Crystal, System, Functional, Mean length of the Al atom's bonds to the host (in an adatom's place) [Å], Mean length of the Al atom's bonds to the host (in the top atomic layer (a site that bears an adatom)) [Å], Mean length of the Al atom's bonds to the host (in the top atomic layer (a threefold site)) [Å], Mean distance from Al in the third atomic layer to its bonded host neighbours [angstrom], Mean length of the Al atom's bonds to the host (in the fifth atomic layer) [Å]
clean GaN(0001)-2×2 with Ga adatoms, "neutral Al atom on Ga's site, 1.05 nm² cell", r²SCAN+rVV10, 2.46, 2.04, 1.84, 1.88, 1.89